Simulation summary

With r²SCAN, we obtain for Sc$_6$OsTe$_2$ (P-62m) a density of 5.94 g/cm³.